Computed values

* NaSnN(112̄0) (space group No. 186), 10.0 Å thick: PBEsol mean distance to the closest neighbouring atom 2.193 angstrom, slab thickness between the outermost nuclei 9.443 angstrom, minimum interatomic distance 2.008 angstrom
* TaW(010) (space group No. 65), 11.5 Å thick: WC (remark: doubtful: it includes the strain energy of another functional's geometry) surface energy σ 3.0 J/m²
* ferroelectric NaNO₂(100), 8.9 Å thick: LAK ionization potential 5.8 eV
* PdNiGe₂(010) (space group No. 11), 3.5 Å thick: vdW-DF workfunction 4.8 eV
* CrF₃(101̄0) (space group No. 167), 5.7 Å thick: r²SCAN conduction band minimum below the vacuum level 5.7 eV
* ZnS (space group No. 156): rSCAN calculated maximum bandgap in the neighbourhood of the Fermi energy 2.651 eV, calculated occupied-unoccupied gap 2.651 eV; vs lab value: ZnS (phase not stated): band gap = 3.6 eV (300 K)
* NaCl-type LaAs: PBEsol cell length a 6.110 angstrom; vs lab value: a = 6.14 Å (rock salt)
* ordered Ge₀.₁Si₀.₉ (space group No. 119), neutral vacancy on the Si sublattice (site 3 of 5), Ge-rich limit, 50-atom supercell: MACE-MPA-0 (machine-learned potential) (remark: doubtful: a label or description may not fit the structure that was computed) formation energy E_f 2.2 eV